Computed values

Ag2MgGeTe4 (I-42m) by DFT-HSE06 => net magnetization 0.0 μ_B/atom
Ag2I3Rb (Pmn2_1, #31) by r²SCAN+rVV10 => net magnetization 0.0 μ_B/atom